At the PBEsol level, SnSiO4 (P21) shows an average distance between Sn and its 4 nearest neighbours of 2.008 Å.